| crystal | space group | theory | bulk modulus B [GPa] |
|---|---|---|---|
| Li2CdCl4 | Fd-3m | GGA-PBE | 30 |